Computed values

Crystal  Space group  Case  Method  WF [eV]
Ba₂La₂GeS₃(001) surface  Pmma, #51  -  r2SCAN+rVV10  1.82
Co₃Ir₂Ga₄Al₂(0001) surface  P3̄m1, #164  ISPIN = 1  PBEsol  4.49
V₅Se₈(100) surface  P1̄, #2  -  PBEsol  5.07
NiCu₂Be₂(103) surface  P4/mmm, #123  -  r2SCAN  4.64